First-principles data

- a-As0.41Te0.401S0.189: HSE06 (remark: a learned potential made the glass) calculated gap without tail states 1.56 eV
- amorphous As17Si11.5Se71.5: HSE06 (remark: a learned potential made the glass) calculated gap without tail states 2.43 eV
- a-Ge0.32As0.2Se0.48: HSE06 (remark: a learned potential made the glass) calculated gap without tail states 1.83 eV
- a-Ge0.05Sb0.11Te0.84: HSE06 (remark: a learned potential made the glass) calculated gap without tail states 1.07 eV